Simulation summary

Al3Y (space group P63/mmc), stoichiometric crystal | RPBE + transition-state theory with r2SCAN vibrations (remark: the same calculation in r2SCAN missed its lab check on diffusion in compounds; a lower path may exist) | Arrhenius activation energy of the basal-plane mass-transport diffusion coefficient of Y (not the tracer coefficient) at 300 °C 4.89 eV | log10 D of Y (D in cm²/s, net transport, not tracer) at 100 °C, perpendicular to the c axis -63.7 | log10 D of Y (D in cm²/s, net transport, not tracer) at 300 °C, perpendicular to the c axis -40.7 | log10 D of Y (D in cm²/s, net transport, not tracer) at 400 °C, perpendicular to the c axis -34.3